Within DFT-r2SCAN, an O atom (bonded to 2 In and 2 Zn; 3.95 Å from the defect) at an O vacancy (charge +2; the missing O was bonded to 3 In and 1 Zn; nearest metals In at 2.0 Å, Zn at 2.2 Å, In at 2.4 Å, In at 2.5 Å and In at 3.5 Å) in amorphous In-Zn oxide (In:Zn = 1:1) (remark: not checked against measurements; a learned potential made the glass; without the cell's charged background, about 0.2 eV higher per unit of positive charge; with the core hole its sign may differ) is found to have an initial-state O 1s core-level binding energy shift relative to the O average in the defect-free film of -0.15 eV and an initial-state O 1s core-level shift (CLS) from the same atom's binding energy in the pristine structure of -0.20 eV.

the surface step CH3CCH* + O* → CH2CCH* + OH* on the (100) face of iridium was studied in harmonic transition-state theory on optB88-vdW//rev-vdW-DF2 (remark: the same calculation in rev-vdW-DF2 missed its lab check on barriers), where its log10 of the site-normalized forward rate constant in s⁻¹ at unit coverages, 200 °C equals 1.9, its log10 of the site-normalized forward rate constant in s⁻¹ at unit coverages, 300 °C equals 3.7, its log10 of the site-normalized forward rate constant in s⁻¹ at unit coverages, 400 °C equals 5.1 and its log10 of the reverse rate constant in s⁻¹ at 300 °C, per site at unit coverages equals 3.3.

Within DFT-HSE06, the Sn_C-N_C complex in carbon (C) [Fd-3m, No. 227] (minimum-energy configuration at every charge state) is found to have a V_rel (q = +1, E_F = VBM) of 15.9 Å3, a relaxation volume ΔV_rel of the +1 charge state, Fermi energy at the conduction band edge of 16.8 Å3, a formation energy shift per percent of tensile biaxial (001) strain, q = +1, at E_F = E_V of -823 meV/%, a strain derivative of the defect formation energy for uniaxial stress along [110] (tensile strain positive), charge state +1, E_F at the VBM, minimum over defect orientations of -422 meV/% and a max. dE_f/dε over orientations (uniaxial stress ∥ [110], tensile ε > 0, q = +1, E_F = E_VBM) of -393 meV/%.

a dangling bond of N3≡Si• type near the Si3N4 interface with both polar faces of Al0.25Ga0.75N (1.0 Å into the amorphous Si3N4 from interface 2, the N face, (000-1), of Al0.25Ga0.75N against Si3N4, total charge 0, reaction: Si-H + NH3 → Si-NH2 + H2) was studied in HISS (remark: one path at one site in one model; not checked against measurements), where its initial-state energy relative to the isolated neutral passivated site and gas-phase NH3 equals 0.38 eV, its ΔE_TS relative to a lone neutral passivated DB and NH3 gas equals 2.63 eV and its final-state energy minus the summed energies of the separate neutral passivated site and gas-phase NH3 molecule equals 1.27 eV.

As on Si's site near the interface of pseudomorphic Si0.75Ge0.25 on Si(001) (2.1 Å into the Si0.75Ge0.25 from interface 1, at a site bonded to 4 Si, Fermi level at the VBM of Si0.75Ge0.25, against grey As and Si) was studied in DFT-HSE06 (remark: one site in one model; not checked against measurements), where its defect formation energy in charge state +1 equals -0.23 eV.

Within DFT-PBEsol, the Mg_Sn defect in rutile tin(IV) oxide (charge state -1, 1 unpaired electron) (remark: sensitive to a small gap between the defect's levels) is found to have a radial force constant k_r between Mg and each of its 2 nearest O neighbours of 3.6 eV/Å² and a radial force constant per pair for the 3rd to 6th shortest Mg–O distances of 2.8 eV/Å².

Within DFT-PBEsol, a single Co adatom on Ta(110) with Ag in a quarter of its top layer (remark: the same calculation in r2SCAN+rVV10 missed its lab check on metal adatoms; functionals disagree on its spin; the added element's arrangement is assumed) is found to have an atomic adsorption energy with respect to the isolated atom (negative means binding) of -5.273 eV.

Within ωB97X-D3(BJ), the post-reaction complex of the ligand exchange MoO2(CH3)Br + Al(CH3)3 → MoO2(CH3)2 + Al(CH3)2Br in the gas phase (singlet spin state) is found to have a Mo-Br bond length (bond that breaks during the reaction) of 2.80 Å, a molybdenum-bromine bond order from Mayer analysis for the bond that the reaction breaks of 0.55, an Al-C bond length (bond that breaks during the reaction) of 4.09 Å, an aluminum-carbon bond order from Mayer analysis for the bond that the reaction breaks of 0.00, a Mo–C separation for the bond created by the reaction of 2.10 Å and a Mo-C Mayer bond order (bond formed by the reaction) of 1.14.

H absorbed interstitially just under the (100) surface of Cu (weakest-bound H at 10.2 atoms/nm² (6/cell), most stable subsurface site at depth ≤ 2.15 Å, others still adsorbed) was studied in r2SCAN+rVV10 on rescaled rev-vdW-DF2 geometries (remark: the same calculation in rev-vdW-DF2 missed its lab check on pure metals; a host atom moved far off its site; metastable, as a structure with another adatom moved lies lower; reference state: metastable, as a structure with another adatom moved lies lower), where its ΔE vs. H(ads) equals 0.41 eV.

Within DFT-r2SCAN, an O atom (bonded to 2 In and 1 Ga; 3.08 Å from the defect) at interstitial H (charge +1; as a hydroxyl; nearest metals Ga at 2.4 Å, In at 2.5 Å, In at 2.8 Å, In at 2.9 Å and In at 3.0 Å) in amorphous In-Ga-Zn oxide (In:Ga:Zn = 3:2:1) (remark: such values missed their lab check; a learned potential made the glass) is found to have a ¹⁷O quadrupole coupling C_Q (eQV_zz/h) of 5.30 MHz and an asymmetry parameter η of the electric field gradient tensor of 0.47.

An O atom (bonded to 3 In; 3.14 Å from the defect) at an O vacancy with one H 3.7 Å away (charge -1; as H on metal; the missing O was bonded to 1 In, 1 Ga and 2 Zn; the metals nearest to the vacant site are Zn at 1.6 Å, In at 2.0 Å, In at 2.2 Å, Zn at 2.3 Å and Ga at 3.0 Å) in amorphous indium gallium zinc oxide with an atomic ratio of In:Ga:Zn = 4:2:3 was studied in HSE06 on r2SCAN geometries (remark: such values missed their lab check; a learned potential made the glass; it may ionize in a larger cell; metals trap two of the electrons, and in HSE06 such forms are almost never as stable as charge +1), where its ¹⁷O quadrupole coupling C_Q (eQV_zz/h) equals 6.14 MHz.

Within r2SCAN on HSE06 geometries, the Fe_Ga-Ca_Ga complex in gallium mononitride (GaN) (charge -1, spin 5/2, about Cs symmetry, nucleus: Fe with 4 N at 1.89 to 2.00 Å, part of the defect and with the most spin) is found to have a site spin magnetisation (Voronoi-cell integration) of 3.950 electrons.